Computed values

4H-carborundum (P6<sub>3</sub>mc, #186), substitutional iridium on the carbon site (Ir<sub>C</sub>), lattice site of multiplicity 2 and Wyckoff letter a, bonded to 4 Si, bond lengths averaging 1.89 Å
functional: r2SCAN
remark: this charge state isn't settled
distance between Ir and its nearest neighbor Si in the +1 charge state: 2.18 Å
Δr(Ir) from the lattice site, q = +1: 0.07 Å
distance between Ir and its nearest neighbor Si in the 0 charge state: 2.21 Å
Δr(Ir) from the lattice site, q = 0: 0.41 Å
distance between Ir and its nearest neighbor Si in the -1 charge state: 2.21 Å
Δr(Ir) from the lattice site, q = -1: 0.52 Å